Simulation summary

- Zn4SeTe3 in R3m: MACE-MPA-0 (machine-learned potential) E_f -0.53 eV per atom
- Bi2LuYO8 in P-1, SL with (m, n) = (2, 2): DFT-PBEsol electron effective mass m* 0.28 m₀
- MnFeIr4Co2 in Pmmm, 1 + 1 superlattice: SevenNet-0 (machine-learned potential) polycrystalline shear modulus in the Voigt-Reuss-Hill approximation 74.31 GPa, Hill Young's modulus EH 201.7 GPa, polycrystalline Poisson's ratio ν (Hill average) 0.357, longitudinal sound velocity vl (polycrystalline) 4.533 km/s, S-wave velocity of the polycrystalline material 2.139 km/s, ΘD (elastic) 306.8 K
- La2Pd2Cu in Cmmm: DFT-r2SCAN average volume per atom 23.3 Å³/atom
- GaFe2 in P-3m1: DFT-HSE06 (remark: doubtful: it includes the strain energy of another functional's geometry) E_f -0.08 eV per atom
- ordered PbSe0.5S0.5 in R-3m, SL with (m, n) = (1, 1): DFT-PBEsol bulk modulus B 57 GPa
- InTlNb6 in P-4m2, SL with (m, n) = (2, 2): SevenNet-0 (machine-learned potential) polycrystalline shear modulus in the Voigt-Reuss-Hill approximation 35.31 GPa, Hill Young's modulus EH 98.43 GPa, polycrystalline Poisson's ratio ν (Hill average) 0.394, longitudinal sound velocity vl (polycrystalline) 4.605 km/s, S-wave velocity of the polycrystalline material 1.927 km/s, ΘD (elastic) 242.6 K
- ordered Hf0.5Ti0.5V3 in P4mm, SL with (m, n) = (1, 1): DFT-PBEsol density of states N(E) averaged over approximately EF ± 0.4 eV 1.580 states/eV per atom, highest zone-center phonon frequency of the computed cell 266.9 cm⁻¹
- ZrSnSi2O8 in P2/c, 2 + 2 superlattice: DFT-PBEsol E_f -2.69 eV per atom
- PbSnPt10 in Pmmm, SL with (m, n) = (1, 1): DFT-r2SCAN density 19.40 g/cm³, mean NN distance 2.803 Å, lattice constant a 3.976 Å, b-axis length 4.071 Å, c lattice constant 12.04 Å, mean Sn–neighbor distance (12 nearest neighbors) 2.823 Å
- Ag2ZnGeTe4 in I-4: WC (remark: doubtful: it includes the strain energy of another functional's geometry) E_f -0.04 eV per atom
- ordered Hf0.5Zr0.5In3 in I4mm, SL with (m, n) = (1, 1): TM (remark: doubtful: it includes the strain energy of another functional's geometry) E_f -0.26 eV per atom
- Pt2Pd2SiGe in P4/nmm, 2 + 2 superlattice: PET-OMat-S (machine-learned potential) bulk modulus B 166 GPa
- AuCoCaSi2 in I-4m2: DFT-PBEsol density of states N(E) averaged over approximately EF ± 0.4 eV 0.571 states/eV per atom, degree of spin polarisation around EF -13.36 %, maximum site-projected spin moment 0.941 μ_B
- Cu2LaLiP2 in P-3m1: mBEEF density of states N(E) averaged over approximately EF ± 0.4 eV 0.069 states/eV per atom
- Hf4GaGe in P4/nbm, 1 + 1 superlattice: DFT-PBEsol E_f -0.58 eV per atom
- ordered Fe2TiSi0.5Ge0.5 in P4/mmm, SL with (m, n) = (1, 1): DFT-HSE06 density 7.659 g/cm³, mean NN distance 2.447 Å, lattice constant a 4.006 Å, c lattice constant 5.672 Å, mean Ge–neighbor distance (8 nearest neighbors) 2.468 Å, mean Si–neighbor distance (8 nearest neighbors) 2.440 Å
- La3LuO in Pm-3m: DFT-r2SCAN E_f -1.24 eV per atom
- RhCoCr4 in Pmma, SL with (m, n) = (2, 2): PET-OMat-S (machine-learned potential) polycrystalline shear modulus in the Voigt-Reuss-Hill approximation 95.76 GPa, Hill Young's modulus EH 252.1 GPa, polycrystalline Poisson's ratio ν (Hill average) 0.316, longitudinal sound velocity vl (polycrystalline) 6.460 km/s, S-wave velocity of the polycrystalline material 3.350 km/s, ΘD (elastic) 487.7 K
- PdCuHf2 in P4mm, SL with (m, n) = (1, 1): PBEsol+SOC (remark: doubtful: it includes the strain energy of another functional's geometry) E_f -0.43 eV per atom
- B19 IrW in Pmma: OFR2 density of states N(E) averaged over approximately EF ± 0.4 eV 0.646 states/eV per atom
- 3R-copper gallium oxide: DFT-r2SCAN E_f -1.51 eV per atom
- Mo2Ag2CuAl3 in P4mm: EAM (force field) polycrystalline shear modulus in the Voigt-Reuss-Hill approximation 31.28 GPa, Hill Young's modulus EH 84.63 GPa, C11 121.8 GPa, C12 87.66 GPa, C13 82.31 GPa, C33 114.9 GPa
- ordered Cd0.5Hg0.5Se0.5S0.5 in R3m, SL with (m, n) = (1, 1): DFT-HSE06 calculated band gap Eg 0.00 eV